| Compound | Symmetry | Case | Functional | Remark | Result |
|---|---|---|---|---|---|
| the reaction SiH4* + Cl* → SiH3* + HCl* on Si-terminated tetragonal MoSi2(112) | - | - | rev-vdW-DF2 | this method missed its lab check | ETS − EIS, with the reactants adsorbed separately as the initial state 1.46 eV |
| Ir self-diffusion along the Σ9 (221)[1-10] symmetric tilt grain boundary in fcc Ir | - | - | RPBE | the same calculation in r2SCAN missed its lab check | activation enthalpy of diffusion in the [1-10] direction, including any defect formation enthalpy 2.57 eV; activation enthalpy of diffusion in the [11-4] direction, including any defect formation enthalpy 2.67 eV; activation energy difference relative to bulk diffusion, along the easiest direction -1.50 eV |
| amorphous HfO2 with 6.7 OH/nm² | - | (cyclopentadienyl)tris(dimethylamido)hafnium adsorbed on a full inhibitor layer of butyl(dimethylamino)dimethylsilane (bound by SiMe2(nBu)(NMe2) + H* → SiC6H15* + C2H7N; 2.5 per nm²), 1.19 nm² surface unit cell | transition-state theory on rev-vdW-DF2//r2SCAN+rVV10 | not checked against measurements; one patch of a glass that a learned potential made; with estimated vibrations | log10 of the molecular desorption rate constant in s⁻¹ at 150 °C 12.1 |
| HZO | #65 | Pb on the Zr site | DD-RSH-CAM | spin-orbit coupling matters here, and is left out | transition level ε(2−/0) measured from the VBM 3.77 eV; transition level ε(2−/0) measured down from the CBM 2.68 eV |
| amorphous Ga2O3 | - | Ga atom (bonded to 5 O; 3.47 Å from the defect) at an O vacancy (charge +2; the missing O was bonded to 3 Ga; nearest metals Ga at 1.7 Å, Ga at 2.0 Å, Ga at 2.0 Å, Ga at 3.0 Å and Ga at 3.5 Å) | DFT-r2SCAN | not checked against measurements; a learned potential made the glass; includes a lasting rearrangement of the glass; without the cell's charged background, about 0.2 eV higher per unit of positive charge; with the core hole its sign may differ | initial-state Ga 1s core-level binding energy shift relative to the Ga average in the defect-free film -0.01 eV; initial-state contribution to the Ga 1s binding energy shift, referenced to the same atom with no defect present 0.17 eV |
| Ni-for-Ti substitution at the (011) twin boundary of C54-TiSi2 | - | solute density 3.53 per nm², axis labels chosen so that a < b < c | DFT-r2SCAN | - | shortest Ni–Si interatomic distance 2.45 Å; dilation normal to the GB plane relative to the clean GB -0.08 Å |
| a 2-atom Rh cluster on monolayer MoSe2 | - | lowest form found, unreacted with the surface | HSE06+D3(BJ)//r2SCAN+rVV10 | the same calculation in r2SCAN+rVV10 missed its lab check; rests on an intact structure that is metastable against reacting with the surface | energy gain per atom on clustering of isolated adatoms (positive if clustering is favorable) 0.20 eV; adatom detachment energy (one atom, final state an isolated adatom) 0.40 eV; energy released per atom on forming the adsorbed cluster from free gas-phase atoms (positive if exothermic) 2.70 eV |
| bcc W(110) / 7 atomic planes of N-terminated rock-salt TiN(111) / bcc Mo(110) junction | - | bottom → top, 10:9:10 surface cells, ε_max = 1.1%, close-packed rows ∥ | PBEsol + SOC + Landauer transport | the same calculation in r2SCAN missed its lab check on sharp joins of pure metals; an idealized interface | RA product 2.74 fΩ m²; average electron reflection coefficient, incident from the bottom W 65.4 %; mean probability of electron backscattering into the upper Mo for incidence from that side 77.6 %; conductance per area from the Landauer formula 0.2612 ×10¹⁵ S/m² |
| amorphous In-Ga-Zn-O (In:Ga:Zn = 1:3:2) | - | In atom (bonded to 5 O at 2.07 to 2.29 Å), pristine, quenched model 5 | LAK on r2SCAN geometries | such values missed their lab check, which had only other elements; a learned potential made the glass | ¹¹⁵In nuclear quadrupole coupling constant (C_Q) 101 MHz |
| 2H-tungsten diselenide | - | Fe on the W site | r2SCAN+rVV10 with HSE06 band edges | a further charge may be stable; a charge may not be stable; this method missed its lab check | lowest stable charge state q -3 e |
| bare Mo(110) | - | Hf atom (bonded to 4 I, and to 4 Mo of the surface) of intact adsorbed HfI4, coverage 0.89 per nm² | RPBE ΔSCF on r2SCAN+rVV10 geometries | not checked against measurements; partly dissociated, with a bond stretched by over 18%; less sure for a transition metal in a compound | shift in Hf 4f7/2 core ionisation energy (binding energy plus adsorbate-free surface work function) relative to hafnium attached to 4 I in HfI4 gas -3.43 eV |
| wurtzite GaN with Ca on 4.17% of the cation sites and Ti on 4.17% of the cation sites | - | stress-free, one quasi-random Ga44Ca2Ti2N48 cell | DFT (LDA) | not checked against measurements | electromechanical coupling factor kt² 2.2 % |
| otherwise H-covered Si(001)-2×1 | - | reaction Si2H6(g) → SiH3* + SiH3* (dissociative adsorption; SiH3 goes to the As atom and SiH3 to the Si atom) at the two atoms of one dimer (bare Si and bare As), 2.36 nm² cell | transition-state theory on HSE06-D3(BJ)//r2SCAN+rVV10 | r2SCAN+rVV10 missed its lab check on barriers | common logarithm of the rate constant in s⁻¹ for the adsorbed reactant to cross the barrier at 800 °C 10.2; common logarithm of the rate constant in s⁻¹ for the adsorbed reactant to cross the barrier at 1000 °C 10.6 |
| Al(C2H5)Cl(ads) → Al(C2H5)(ads) + Cl(ads) on IrAl(110) with mixed Al/Ir termination | - | - | harmonic transition-state theory on r2SCAN+rVV10//rev-vdW-DF2 | the same calculation in rev-vdW-DF2 missed its lab check on barriers | log10 k_fwd (s⁻¹) at 200 °C 11.1; log10 k_fwd (s⁻¹) at 300 °C 11.4; log10 k_fwd (s⁻¹) at 400 °C 11.6; log10 of the backward rate constant in site⁻¹ s⁻¹ at 300 °C and unit coverages 11.5 |
| ruthenium aluminide | #221 | (5 -1 1) surface plane, unreconstructed, vicinal to Al-ended (100), third lowest-energy edge termination in PBEsol at midway chemical potentials, whose least coordinated atom is Al with 7 neighbours, with 1 fewer Al atom per period than the crystal and its terraces would have | r2SCAN+rVV10 on rescaled PBEsol geometries | not checked against measurements; run without spin, though a magnetic state lies lower | work function φ 4.00 eV |
| reaction of adsorbed Ta(NH2)I5 with adsorbed H to form adsorbed Ta(NH2)I4 and HI on the N-terminated (10-11) surface of ε-TaN | - | - | rev-vdW-DF2 | this method puts whole depositions too far uphill | ΔrE for separately adsorbed species -1.22 eV |
| B diffusion toward the bulk at the Cu(111) surface | - | 2.0 × 10¹⁴ B atoms/cm², migration from the most favorable site no deeper than 2.15 Å to the most favorable one 2.15–4.3 Å deep | r2SCAN+rVV10 + harmonic transition-state theory on rescaled rev-vdW-DF2 geometries and vibrations | not checked against measurements | log₁₀(k/s⁻¹) at 200 °C -1.9; log₁₀(k/s⁻¹) at 300 °C 0.7; log₁₀(k/s⁻¹) at 400 °C 2.6 |
| the reactant complex of the gas-phase protolysis Ir(C2H4)2Cp + HI → Ir(C2H4)2I + CpH | - | singlet | ωB97M-V//ωB97X-D3(BJ) | not checked against measurements | enthalpy minus the summed enthalpies of the isolated reactants, all at 298 K -26.9 kJ/mol |
| wurtzite AlN | P63mc | As on N's site, charge +1, 1 unpaired electron, no free-carrier scattering, 1e20 defects/cm³ | r2SCAN + T-matrix and Boltzmann transport | this method missed its lab check on dopants that give free carriers; the defect's scattering is probably a little low; leaves out scattering by the defect's spin or reorientation | mean phonon-defect scattering rate τ⁻¹ at a frequency of 2 THz 6.4 ns⁻¹; mean phonon-defect scattering rate τ⁻¹ at a frequency of 3 THz 97 ns⁻¹; mean phonon-defect scattering rate τ⁻¹ at a frequency of 4 THz 490 ns⁻¹; mean phonon-defect scattering rate τ⁻¹ at a frequency of 6 THz 220 ns⁻¹; mean phonon-defect scattering rate τ⁻¹ at a frequency of 8 THz 170 ns⁻¹; mean phonon-defect scattering rate τ⁻¹ at a frequency of 12 THz 160 ns⁻¹ |
| Ru(acac)3* → Ru(acac)2* + acac* on H-precovered Ru(0001) (5.0 H/nm²) | - | 1.59 nm² cell, acac: acetylacetonate | harmonic transition-state theory on optB88-vdW//rev-vdW-DF2 | the same calculation in rev-vdW-DF2 missed its lab check on clean surfaces' barriers; the search may have missed a lower arrangement of the layer; DFT didn't follow the whole path; may be too fast, as any rise to the separated fragments isn't counted | log10 k_fwd (s⁻¹) at 200 °C 10.2; log10 k_fwd (s⁻¹) at 300 °C 10.6; log10 k_fwd (s⁻¹) at 400 °C 10.8 |
| rock salt Al0.83Sc0.17N with compensating vacancies on 2.08% of the cation sites and compensating vacancies on 2.08% of the N sites | - | cell and ions relaxed to zero stress, single Al39Sc8N47 SQS cell | r2SCAN+rVV10 | - | V/N_cation 17.68 Å^3 |
| amorphous In-Ga-Zn-O (In:Ga:Zn = 3:2:1) | - | O atom (bonded to 3 In and 1 Zn at 2.02 to 2.34 Å), pristine, quenched model 1 | r2SCAN with semicore states | such values missed their lab check; a learned potential made the glass | ¹⁷O quadrupole coupling constant (C_Q) 3.32 MHz |
| amorphous SiO2 with 4.1 OH groups/nm² | - | C atom (in C2H6HfO2; bonded to 3 H and O; 3.2 Å above the adsorbate-free surface's top heavy atom) of the adsorbed product of the step O-H* + O-Hf(OMe)3* → (O)2Hf(OMe)2* + MeOH (earlier: Hf(OMe)4 monomer binds at O-H and loses OMe as MeOH), adsorbed at a surface density of 0.69 × 10¹⁴ per cm² | r2SCAN+rVV10 | one small patch, and a learned potential made the glass; the surface is metastable, as it has a lower form; the product may have lower forms | bonded C–H distance 1.09 Å; bonded C–O distance 1.41 Å |
| SiBrI3_ads → SiBrI2_ads + I_ads on silicon-terminated NbSi2(10-12) | - | - | optB88-vdW//rev-vdW-DF2 | the same calculation in rev-vdW-DF2 missed its lab check; it probably has a faster way to split | activation barrier relative to the adsorbed reactant 0.01 eV; transition-state energy referenced to the vapour-phase reactant -0.92 eV |